DFT results

At the r2SCAN level, Ti10Si7 in P-31m shows a per-atom electron population of the occupied Ti(3d) states of 3.0, a centroid of the occupied Ti 3d PDOS (E$_F$ = 0) of -1.64 eV, a per-atom electron population of the occupied Si(3p) states of 3.1 and a centroid of the occupied Si 3p PDOS (E$_F$ = 0) of -2.97 eV.
At the r2SCAN level, Mn2FeNiN in P4/mmm shows a mean interband ε″ (800–2500 nm) of 24.
At the r2SCAN level, Sc$_4$MgPt$_5$ in P4/mmm shows a minimum Mg–Pt interatomic distance of 2.79 angstrom and a minimum Sc–Pt interatomic distance of 2.79 angstrom.
At the r2SCAN level, Na$_3$SiO$_3$(OH)·H$_2$O in P2$_1$/c shows a C$_{44}$ of 25.6 GPa, a C$_{55}$ of 24.6 GPa, a C$_{66}$ of 37.3 GPa, a C$_{15}$ of 4.7 GPa, a C$_{25}$ of 1.8 GPa and a C$_{35}$ of -3.7 GPa.